First-principles data

compound; system; theory; remark; reaction energy from the separated reactants to the adsorbed products [eV]
clean (0001) facet of Ru; "reaction Ru(PhEt)(Et-chd) → Ru(PhEt)* + Et-chd* (Ru(PhEt)(Et-chd) = (1-ethyl-1,4-cyclohexadiene)(ethylbenzene)ruthenium) at a full inhibitor layer of trimethoxy(propyl)silane (bound by Si(nPr)(OMe)3 → SiC6H15O3* + ½ H2; 1.9 per nm²), 1.57 nm² periodic slab model"; optB88-vdW//r²SCAN+rVV10; "not checked against measurements; a spectator ligand has slipped on or left its metal; the inhibitors move aside, over an unknown barrier"; -0.18